Computed values

unmodified α-Al<sub>2</sub>O<sub>3</sub>(0001) surface, etch step CF4(g) → CF2 (on 1 O) + 2 F (each on 1 Al) (CF4 breaking its C-F bond), 1.37 nm² cell
functional: r2SCAN+rVV10
atomic charge of the reacting O atom at the transition state from Bader analysis: -1.62 e
atomic charge of the reacting Al atom at the transition state from Bader analysis: 2.59 e
atomic charge of the reacting C atom at the transition state from Bader analysis: 2.62 e
atomic charge of the reacting F atom at the transition state from Bader analysis: -0.85 e

gas-phase dissociation iPr-fmd → CH3CHNCHNCH(CH3)2 + CH3, parent molecule: the neutral radical of the N,N'-diisopropylformamidinato ligand
functional: PBE0-D3(BJ)//ωB97X-D3(BJ)
remark: not checked against measurements
bond cleavage energy at 0 K: 1.22 eV

superlattice of alternating rutile TiO<sub>2</sub> and HfO<sub>2</sub> layers in the (100) orientation, 3 and 1 cation planes in turn, stress-free, space group P2, the ideal rutile cell's axes
functional: PBEsol on r2SCAN+rVV10 geometries
remark: not checked against measurements
average a-axis dynamical effective charge of oxygen: -3.00 e
site-averaged b-axis Born effective charge of oxygen: -3.02 e
mean cc component of the Born effective charge tensor of O: -3.42 e

the gas-phase reaction Al(N(CH3)2)(CH3)2 → Al(CH3) + N(CH3)3
functional: ωB97M-V//PBE0-D3(BJ)
remark: not checked against measurements
reaction enthalpy at 298 K: 254.4 kJ/mol

In-Ga-Zn oxide (amorphous, 2:1:2 metal atomic ratio), O atom (bonded to 2 In and 2 Ga; 3.21 Å from the defect) at interstitial H (charge +1; as a hydroxyl; nearest metals In at 2.5 Å, Zn at 2.7 Å, In at 2.8 Å, Ga at 2.9 Å and In at 3.1 Å)
functional: HSE06 on r2SCAN geometries
remark: such values missed their lab check; a learned potential made the glass
¹⁷O quadrupole coupling C_Q (eQV_zz/h): 4.67 MHz

amorphous indium-gallium oxide (1:5 In:Ga), O atom (bonded to 2 In and 2 Ga; 3.20 Å from the defect) at interstitial H (charge -1; as H on metal; nearest metals Ga at 1.7 Å, In at 2.0 Å, Ga at 3.1 Å, Ga at 3.2 Å and Ga at 3.2 Å)
functional: r²SCAN
remark: not checked against measurements; a learned potential made the glass; usually not the lowest form at this charge; includes a lasting rearrangement of the glass; without the cell's charged background, about 0.2 eV higher per unit of positive charge; with the core hole its sign may differ
initial-state O 1s core-level binding energy shift relative to the O average in the defect-free film: 0.16 eV
initial-state O 1s core-level binding energy shift relative to the same atom in the defect-free structure: -0.02 eV

alpha-quartz SiO2 (P3221), Cd on Si's site, charge -2
functional: r²SCAN
remark: such values missed their lab check; the frozen core may make Si's shifts 10 to 20% too large
initial-state Si 2p core-level binding energy shift relative to the pristine crystal, averaged over 3 atoms at 3.2 Å from the defect center (lower value of 2 inequivalent site types at that distance): -2.53 eV
Si 2p BE shift vs. defect-free bulk in the initial-state approximation (single atom 3.2 Å from the defect centre, higher-valued of 2 environments at this distance): -2.48 eV

CH3C(CH)OH adsorbed on Mo(110)
functional: rev-vdW-DF2
remark: this method missed its lab check
formation energy taking CH<sub>4</sub>(g), H<sub>2</sub>O(g) and H<sub>2</sub>(g) as reference states: 1.59 eV

H-passivated Si(111) surface with one H bonded to each top-layer Si, band of the Si-H stretch of SiH bonded to three Si (9 modes per cell), 1.2 nm² cell
functional: rev-vdW-DF2
intensity-weighted band center in the harmonic approximation: 2079 cm-1

polar orthorhombic (Pca21) Hf0.5Zr0.5O2 with Gd on 12.5% of the cation sites and compensating vacancies on 3.12% of the O sites, (111) film at -2% biaxial strain, one quasi-random Hf14Zr14Gd4O62 cell, single domain, axis 1 the long one and 3 along the polarization as counted from fluorite
functional: r²SCAN
remark: not checked against measurements
elastic tensor component C<sub>11</sub>: 363 GPa
elastic tensor component C<sub>22</sub>: 390 GPa
elastic tensor component C<sub>33</sub>: 393 GPa
elastic tensor component C<sub>23</sub>: 142 GPa
elastic tensor component C<sub>13</sub>: 132 GPa
elastic tensor component C<sub>12</sub>: 155 GPa

amorphous Si<sub>3</sub>N<sub>4</sub> network, reaction Si-N + NH3 → Si-NH2 + H-N of one molecule with one Si-N bond, at one 1.74 Å bond picked as typical, with the attacked Si bonded to 4 N, and the leaving N to 3 Si at angles of 109° and 130° to the bond
functional: r2SCAN+rVV10
remark: a learned potential made the glass; other bonds change too; the attacked bond doesn't fully break
reaction-energy zero-point correction ΔZPE (free gas and pristine glass as reference): 0.16 eV

aqueous reaction Si(NH<sub>2</sub>)<sub>2</sub>F-NHSiH<sub>3</sub> + OH⁻ (Si–N scission, SiN_x cluster model), 1 further explicit water, etchant at 1 mol/L, associative path
functional: ωB97M-V/SMD//B3LYP-D4
remark: this method missed its lab check; the change with temperature is unreliable; with so few waters the separated reactants lie too high, so the etchant seems too reactive; ωB97M-V's Si-N barriers are far below those from measured etch rates
Δ‡G at 80 °C (greatest increase from the reactants or any preceding local minimum): 46.7 kJ/mol
log10 of the pseudo-first-order Eyring rate constant per bond in s⁻¹ at 80 °C and 1 mol/L etchant: 6.0

Ru(C2H5)Cp(CO)2 adsorbed on Ru(0001)
functional: r2SCAN+rVV10//rev-vdW-DF2
remark: the same calculation in rev-vdW-DF2 missed its lab check on binding energies
harmonic free energy of adsorption at 10 Pa and 200 °C: -1.81 eV
harmonic free energy of adsorption at 10 Pa and 300 °C: -1.50 eV
harmonic free energy of adsorption at 10 Pa and 400 °C: -1.18 eV

two-atom system of uncharged K and Lu in free space, lowest electronic state found, relative to the separate atoms
functional: scalar-relativistic MP2
remark: not checked against measurements
V(r = 1 Å): 138.4 eV
V(r = 1.1 Å): 90.89 eV
V(r = 1.2 Å): 61.60 eV
V(r = 1.3 Å): 42.91 eV
V(r = 1.4 Å): 30.44 eV
V(r = 1.5 Å): 21.95 eV

perovskite CaTiO3 with 3 La for Ca and 3 Al for Ti in 8 formula units, one quasi-random cell, stress-free, space group P1, pseudocubic axes a ≤ b ≤ c
functional: GGA-PBEsol
remark: not checked against measurements
length of lattice vector a: 3.794 Å
b lattice parameter: 3.806 Å
unit-cell edge length c: 3.810 Å
V<sub>cell</sub>/Z: 55.03 Å³

V_Cu on the Al–Cu-terminated C2/m CuAl(20-1) surface, ideal cut, cell with β = 125°
functional: RPBE + transition-state theory with r2SCAN vibrations
remark: the same calculation in r2SCAN missed its lab check on pure metals' adatoms; a lower path may exist; a lower form of the defect may exist; another, rearranged cut of this plane is lower; this ideal face wouldn't be stable in equilibrium
log10 of the defect diffusion coefficient along [0-10] in cm²/s at 300 °C: -10.7
log₁₀ δD (surface mass transport, cm³/s, 100 °C, along [0-10], stoichiometric): -26.4
log₁₀ δD (surface mass transport, cm³/s, 300 °C, along [0-10], stoichiometric): -20.2
log₁₀ δD (surface mass transport, cm³/s, 400 °C, along [0-10], stoichiometric): -18.5